{"formula": "FeMnBr4", "sg": "C2/m", "xc": "r2SCAN+U+rVV10", "in-plane electron effective mass [m_e]": 1.5, "electron DOS mass mde [m_e]": 2.3, "effective density of states for electrons at T = 300 K [cm^-3]": 8.8e+19, "energy separation to the next conduction band of the same spin [eV]": 0.81, "opposite-spin CB edge relative to the overall CB minimum [eV]": 1.00, "hole eff. mass [m_e]": 2.1}
{"formula": "Sn2CrF6", "sg": "P-1", "xc": "r2SCAN+U+rVV10", "in-plane electron effective mass [m_e]": 1.1, "electron DOS mass mde [m_e]": 2.1, "effective density of states for electrons at T = 300 K [cm^-3]": 7.5e+19, "energy separation to the next conduction band of the same spin [eV]": 0.34, "hole eff. mass [m_e]": 6.6, "in-plane mh* [m_e]": 6.3}
{"formula": "HfS3", "sg": "Cmcm", "xc": "r2SCAN+rVV10", "in-plane electron effective mass [m_e]": 0.45, "electron DOS mass mde [m_e]": 1.0, "effective density of states for electrons at T = 300 K [cm^-3]": 2.7e+19, "spacing of the two lowest CBs [eV]": 0.65, "hole eff. mass [m_e]": 1.3, "in-plane mh* [m_e]": 0.93}
{"formula": "Sc2S2ICl", "sg": "Pmm2", "xc": "r2SCAN+rVV10", "in-plane electron effective mass [m_e]": 1.7, "electron DOS mass mde [m_e]": 2.9, "effective density of states for electrons at T = 300 K [cm^-3]": 1.2e+20, "spacing of the two lowest CBs [eV]": 0.03, "hole eff. mass [m_e]": 0.56, "in-plane mh* [m_e]": 0.38}
{"formula": "C16H24Mn2N2O10", "sg": "P-1", "xc": "r2SCAN+rVV10", "in-plane electron effective mass [m_e]": 3.1, "electron DOS mass mde [m_e]": 4.4, "effective density of states for electrons at T = 300 K [cm^-3]": 2.3e+20, "energy separation to the next conduction band of the same spin [eV]": 0.04, "hole eff. mass [m_e]": 6.9, "in-plane mh* [m_e]": 4.6}
{"formula": "ordered FeTe0.75Se0.25", "sg": "Cmm2", "xc": "r2SCAN+rVV10", "in-plane electron effective mass [m_e]": 2.1, "electron DOS mass mde [m_e]": 3.7, "effective density of states for electrons at T = 300 K [cm^-3]": 1.8e+20, "energy separation to the next conduction band of the same spin [eV]": 0.00, "hole eff. mass [m_e]": 1.3, "in-plane mh* [m_e]": 0.88}
{"formula": "SnI2O6F2", "sg": "P21", "xc": "r2SCAN+rVV10", "in-plane electron effective mass [m_e]": 0.81, "electron DOS mass mde [m_e]": 1.7, "effective density of states for electrons at T = 300 K [cm^-3]": 5.5e+19, "spacing of the two lowest CBs [eV]": 0.00, "hole eff. mass [m_e]": 6.7, "in-plane mh* [m_e]": 5.5}
{"formula": "CdNpO8Te2", "sg": "C2/m", "xc": "r2SCAN+rVV10", "in-plane electron effective mass [m_e]": 3.0, "electron DOS mass mde [m_e]": 7.8, "effective density of states for electrons at T = 300 K [cm^-3]": 5.4e+20, "energy separation to the next conduction band of the same spin [eV]": 0.15, "hole DOS mass mdh [m_e]": 34, "valence band effective density of states Nv at 300 K [cm^-3]": 4.9e+21}
{"formula": "bayerite AlO3H3", "sg": "P21/c", "xc": "r2SCAN+rVV10", "in-plane electron effective mass [m_e]": 0.46, "electron DOS mass mde [m_e]": 0.45, "effective density of states for electrons at T = 300 K [cm^-3]": 7.5e+18, "spacing of the two lowest CBs [eV]": 2.09, "hole eff. mass [m_e]": 7.6, "in-plane mh* [m_e]": 8.4}
{"formula": "CrSb2F12", "sg": "P-1", "xc": "r2SCAN+U+rVV10", "in-plane electron effective mass [m_e]": 0.82, "electron DOS mass mde [m_e]": 0.51, "effective density of states for electrons at T = 300 K [cm^-3]": 9e+18, "energy separation to the next conduction band of the same spin [eV]": 0.66, "opposite-spin CB edge relative to the overall CB minimum [eV]": 0.14, "hole eff. mass [m_e]": 25}
{"formula": "Pt(NO3)2", "sg": "P21/c", "xc": "r2SCAN+rVV10", "in-plane electron effective mass [m_e]": 2.7, "electron DOS mass mde [m_e]": 2.2, "effective density of states for electrons at T = 300 K [cm^-3]": 8.3e+19, "spacing of the two lowest CBs [eV]": 0.07, "hole eff. mass [m_e]": 4.2, "in-plane mh* [m_e]": 3.2}
{"formula": "VOF3", "sg": "Pna21", "xc": "r2SCAN+rVV10", "in-plane electron effective mass [m_e]": 23, "electron DOS mass mde [m_e]": 29, "effective density of states for electrons at T = 300 K [cm^-3]": 3.9e+21, "spacing of the two lowest CBs [eV]": 0.00, "hole eff. mass [m_e]": 20, "in-plane mh* [m_e]": 14}
{"formula": "beta-V2O5", "xc": "r2SCAN+rVV10", "in-plane electron effective mass [m_e]": 0.79, "electron DOS mass mde [m_e]": 2.6, "effective density of states for electrons at T = 300 K [cm^-3]": 1.1e+20, "spacing of the two lowest CBs [eV]": 0.07, "hole eff. mass [m_e]": 3.6, "in-plane mh* [m_e]": 3.3}
{"formula": "C14H13AgF6N5P", "sg": "P-1", "xc": "r2SCAN+rVV10", "in-plane electron effective mass [m_e]": 2.9, "electron DOS mass mde [m_e]": 4.9, "effective density of states for electrons at T = 300 K [cm^-3]": 2.7e+20, "spacing of the two lowest CBs [eV]": 0.02, "hole eff. mass [m_e]": 23, "in-plane mh* [m_e]": 16}
{"formula": "CaSO4·2H2O gypsum", "xc": "r2SCAN+rVV10", "in-plane electron effective mass [m_e]": 0.55, "electron DOS mass mde [m_e]": 0.55, "effective density of states for electrons at T = 300 K [cm^-3]": 1e+19, "spacing of the two lowest CBs [eV]": 1.60, "hole eff. mass [m_e]": 8.0, "in-plane mh* [m_e]": 5.6}
{"formula": "In4Mn4Se5S5", "sg": "Cm", "xc": "r2SCAN+rVV10", "in-plane electron effective mass [m_e]": 0.18, "electron DOS mass mde [m_e]": 0.18, "effective density of states for electrons at T = 300 K [cm^-3]": 2e+18, "energy separation to the next conduction band of the same spin [eV]": 0.61, "opposite-spin CB edge relative to the overall CB minimum [eV]": 0.00, "hole eff. mass [m_e]": 1.2}
{"formula": "FeH10C8O12", "sg": "P-1", "xc": "r2SCAN+U+rVV10", "in-plane electron effective mass [m_e]": 3.3, "electron DOS mass mde [m_e]": 5.8, "effective density of states for electrons at T = 300 K [cm^-3]": 3.5e+20, "energy separation to the next conduction band of the same spin [eV]": 0.34, "opposite-spin CB edge relative to the overall CB minimum [eV]": 0.01, "hole eff. mass [m_e]": 22}
{"formula": "PdRbH2F8", "sg": "P-1", "xc": "DFT-r2SCAN", "in-plane electron effective mass [m_e]": 27, "electron DOS mass mde [m_e]": 9.0, "effective density of states for electrons at T = 300 K [cm^-3]": 6.8e+20, "energy separation to the next conduction band of the same spin [eV]": 2.45, "opposite-spin CB edge relative to the overall CB minimum [eV]": 2.29, "hole eff. mass [m_e]": 7.4}
{"formula": "KN2H6Cl", "sg": "C2/c", "xc": "r2SCAN+rVV10", "in-plane electron effective mass [m_e]": 0.47, "electron DOS mass mde [m_e]": 0.47, "effective density of states for electrons at T = 300 K [cm^-3]": 8.2e+18, "spacing of the two lowest CBs [eV]": 2.54, "hole eff. mass [m_e]": 6.6, "in-plane mh* [m_e]": 6.8}
{"formula": "Mn5Te4O12Cl2", "sg": "P21/c", "xc": "r2SCAN+U+rVV10", "in-plane electron effective mass [m_e]": 1.6, "electron DOS mass mde [m_e]": 3.8, "effective density of states for electrons at T = 300 K [cm^-3]": 1.8e+20, "energy separation to the next conduction band of the same spin [eV]": 0.00, "opposite-spin CB edge relative to the overall CB minimum [eV]": 0.01, "hole eff. mass [m_e]": 11}
{"formula": "HgZnS2", "sg": "Pnma", "xc": "r2SCAN+rVV10", "in-plane electron effective mass [m_e]": 0.17, "electron DOS mass mde [m_e]": 0.20, "effective density of states for electrons at T = 300 K [cm^-3]": 2.2e+18, "spacing of the two lowest CBs [eV]": 0.80, "hole eff. mass [m_e]": 0.74, "in-plane mh* [m_e]": 0.55}
{"formula": "TiNF", "sg": "Pmmn", "xc": "r2SCAN+rVV10", "in-plane electron effective mass [m_e]": 0.51, "electron DOS mass mde [m_e]": 2.2, "effective density of states for electrons at T = 300 K [cm^-3]": 8.2e+19, "spacing of the two lowest CBs [eV]": 0.66, "hole eff. mass [m_e]": 0.37, "in-plane mh* [m_e]": 0.25}
{"formula": "SnSO4", "sg": "Pnma", "xc": "r2SCAN+rVV10", "in-plane electron effective mass [m_e]": 1.1, "electron DOS mass mde [m_e]": 1.5, "effective density of states for electrons at T = 300 K [cm^-3]": 4.7e+19, "spacing of the two lowest CBs [eV]": 0.00, "hole eff. mass [m_e]": 1.7, "in-plane mh* [m_e]": 2.6}
{"formula": "Ac(NO3)(OH)2", "sg": "P21", "xc": "r2SCAN+rVV10", "in-plane electron effective mass [m_e]": 5.7, "electron DOS mass mde [m_e]": 16, "effective density of states for electrons at T = 300 K [cm^-3]": 1.6e+21, "spacing of the two lowest CBs [eV]": 0.00, "hole eff. mass [m_e]": 3.5, "in-plane mh* [m_e]": 2.3}